Calculated properties

The reaction 1/2 O2(g) → O(surface) on monolayer MoS2, after adsorbing 0.7 O per nm² (1.40 nm² cell) was studied in RPBE//r2SCAN+rVV10 (remark: not checked against measurements), where its mean reaction energy (from zero up to this coverage) equals -0.26 eV.
Within r2SCAN meta-GGA, SiO₂ in P3₁21, trigonal (trigonal α-quartz lattice, stretched along [101̄0], other strains unconstrained) (remark: past the peak, where the crystal may have given way) is found to have a true tensile stress (at 45% tensile strain) of 61.7 GPa.
SiGe (F-43m) with Ga on 6.25% of the Si sites (1.5×10²¹ cm⁻³) (ordered alloy, periodic array of neutral dopants, at the undoped r2SCAN lattice, no spin-orbit coupling) was studied in HSE06 on r2SCAN geometries (remark: this method missed its lab check), where its theoretical change in the band gap on doping (between the host-like band edges) equals -0.109 eV.
Within HSE06 hybrid DFT, free-standing single layer of 2H-MoSe₂ with one Se atom removed is found to have a most stable charge with Fermi level in mid gap of 0.00 e, a highest stable charge of 0.00 e and a lowest stable charge of -1 e.